Calculated properties

As4Sn3 [P-43m] | B3PW91 | calculated band gap 1.51 eV
S2V [Fmm2] | r²SCAN+D3(BJ) | calculated band gap 0.00 eV
AuCrPPt4 [P4/mmm] | r2SCAN meta-GGA | lowest optical phonon at the zone centre (negative if imaginary) 55.15 cm⁻¹
Pb2ZnHgTe4 [P2/m], at 1.5 GPa | GAM | density of states within about 0.2 eV of the Fermi level 0.252 states/eV per atom
Fe6GeMn [P-6m2], +2.4% uniaxial strain along [11-20] | SevenNet-0 (machine-learned potential) | energy relative to the unstrained cell -13.32 meV/atom | uniaxial stress, positive in tension 0.706 GPa
LiNiS2 [C2/m], at 6 GPa | DFT (PBEsol) | lattice constant a 5.755 Å | lattice constant b 3.320 Å | lattice constant c 5.477 Å | density 4.118 g/cm³ | mean distance to the nearest neighbour 2.310 Å | mean distance from the Ni site to its 6 nearest neighbours 2.261 Å
Mn2Se3 [P2_1/m] | r2SCAN meta-GGA | calculated band gap 0.00 eV
PbSeTe2Zn2 [P3m1] | DFT (PBEsol) | mean electron effective mass 0.40 electron masses
TaNbPtS6 [Cm] | rev-vdW-DF2 | volume 20.2 Å³ per atom
Cr2O6ScV [R3] | MACE-MPA-0 (machine-learned potential) (remark: not the ground state) | lowest optical phonon at the zone centre (negative if imaginary) 216.1 cm⁻¹
Ca2Ge [Fm-3m] | GW (G0W0@PBE) | calculated band gap 1.14 eV
Al5Pt [P-3m1] | MS0 | density of states within about 0.2 eV of the Fermi level 0.373 states/eV per atom